alpha-quartz SiO<sub>2</sub>, Au substituting for Si, charge +1, spin 1, about C1 symmetry, nucleus: O with 2 Si at 1.60 to 1.62 Å, 4.21 Å from the atom with the most spin; PBEsol on HSE06 geometries; ¹⁷O isotropic hyperfine coupling constant: -0.32 MHz; ¹⁷O axial hyperfine parameter b with A∥ = a + 2b: -4.18 MHz; ¹⁷O quadrupole coupling constant: -4.46 MHz; atomic spin population (Voronoi partitioning): 0.050 electrons
monoclinic HfO<sub>2</sub> [P2<sub>1</sub>/c], vacancy on the Hf sublattice, charge +1, spin 1/2, about C1 symmetry, nucleus: O with 3 Hf at 2.08 to 2.19 Å and 1 O at 2.19 Å, 2.19 Å from the atom with the most spin; HSE06 (remark: a lower, rearranged state exists; the state is in doubt); ¹⁷O isotropic hyperfine coupling constant: -56.7 MHz; ¹⁷O axial hyperfine parameter b with A∥ = a + 2b: -48.8 MHz; ¹⁷O quadrupole coupling constant: -5.34 MHz; electric field gradient asymmetry parameter: 0.43; atomic spin population (Voronoi partitioning): 0.299 electrons; PAW-sphere s spin population of the atom: 0.009 electrons